With optPBE-vdW, we obtain for Cd5S3SeTe (space group No. 160) (remark: doubtful: it includes the strain energy of another functional's geometry) an E_form of -0.61 eV per atom. Calculations on InO3Y (space group No. 8) with DFT (r2SCAN) yield an E_form of -2.79 eV per atom. Calculations on Pd2AuAl3 (space group P4/mmm) with SOGGA yield an E_form of -0.72 eV per atom. With r²SCAN+rVV10, we obtain for NiPt2V (space group No. 123) an E_form of -0.45 eV per atom. With DFT (r2SCAN), we obtain for Cu3PS4 (space group I-42m) an E_form of -0.39 eV per atom. With DFT-PBEsol, we obtain for CsIrSe2 (space group R-3m) an E_form of -0.62 eV per atom. With DFT (r2SCAN), we obtain for Ba2MgO6Se (space group No. 225) an E_form of -2.24 eV per atom. With DFT (LDA), we obtain for ordered CdS0.4Te0.6 (space group No. 44) (remark: doubtful: it includes the strain energy of another functional's geometry) an E_form of -0.44 eV per atom. With hybrid DFT (HSE06), we obtain for BaNbRhAs2 (space group I-4m2) (remark: doubtful: it includes the strain energy of another functional's geometry) an E_form of -0.96 eV per atom. With r²SCAN+D3(BJ), we obtain for At4Cd4Cl3F (space group No. 121) an E_form of -1.00 eV per atom. With MACE-MPA-0 (machine-learned potential), we obtain for InMg2 (space group No. 59) an E_form of -0.08 eV per atom. Calculations on MnO2S2Sr2Zn (space group No. 8) with DFT (r2SCAN) yield an E_form of -2.13 eV per atom. With DFT (r2SCAN), we obtain for ordered IrGa0.5Al0.5 (space group No. 123) an E_form of -0.73 eV per atom. Calculations on ordered AlP0.4Sb0.6 (space group No. 119) with DFT (LDA) (remark: doubtful: it includes the strain energy of another functional's geometry) yield an E_form of -0.28 eV per atom. With PET-OMat-S (machine-learned potential), we obtain for Ga3InPd4Sn4 (space group No. 215) an E_form of -0.41 eV per atom. Calculations on Cs3PS3 (space group No. 160) with DFT (LDA) (remark: doubtful: it includes the strain energy of another functional's geometry) yield an E_form of -1.06 eV per atom.